1. Nb3MnFe2 (P4/mmm, #123): PBEsol+DMFT highest long-lived on-site d-electron moment in the paramagnetic (PM) phase 0.962 μ_B, largest instantaneous d-electron local moment 1.932 μ_B, quasiparticle mass enhancement 2.330
2. W2CrMn (Fm-3m): rev-vdW-DF2 B_0 304 GPa
3. BeCu2PbTe4 (Ama2, #40): SevenNet-0 (machine-learned potential) B_0 45 GPa
4. VMo2PtSe8 (P2/m, #10): DFT (LDA) net spin moment 0.10 μ_B/atom
5. In2SnSe3 (P2_1/m, #11): SCAN+rVV10 volume per atom 26.5 Å^3/atom
6. Ga3Al3Sb2PAs3 (Cm, #8), +1.5% [100] uniaxial strain: evGW0@PBEsol theoretical E_g 1.37 eV
7. ordered In0.75Al0.25Sb (Fmm2, #42): DFT-PBEsol volume per atom 33.2 Å^3/atom
8. V2Ir3Zn (P4/mmm, #123): WC theoretical E_g 0.00 eV
9. W7Co6 (R-3m, #166), -1.2% isotropic strain within the (10-10) plane: DFT-PBEsol density of states within about 0.4 eV of the Fermi energy 0.869 states/eV per atom, strain energy per atom 5.612 meV/atom, average of the two in-plane principal stresses (tension taken as positive) -6.502 GPa
10. Mn3Pd5 (P2/m): DFT-HSE06 density of states within about 0.4 eV of the Fermi energy 0.254 states/eV per atom, max. atomic spin moment m_s 4.406 μ_B; vs experiment: Mn3Pd5 (orthorhombic, Cmmm): ordered moment 4.2 μB (powder, for Mn, one of two inequivalent Mn sites, neutron diffraction)
11. ordered In0.5Ga0.5P0.5As0.5 (Pm, #6): DFT-r2SCAN theoretical E_g 0.71 eV
12. AuAgPd2In (R3m): DFT-PBEsol density of states within about 0.2 eV of the Fermi energy 0.434 states/eV per atom